crystal & method & newly formed Si–I bond distance in product 1 [Å] & Si–I Mayer bond order in the first product (new bond) & Hirshfeld atomic charge of silicon in product 1 [e] & second-product H–H separation for the newly formed bond [Å] & Mayer bond order of the newly formed hydrogen–hydrogen bond in the second product \\
\hline
gas-phase protolysis SiH(N(CH3)2)3 + HI → SiI(N(CH3)2)3 + H2 & ωB97X-D3(BJ) & 2.49 & 1.04 & 0.42 & 0.76 & 1.00 \\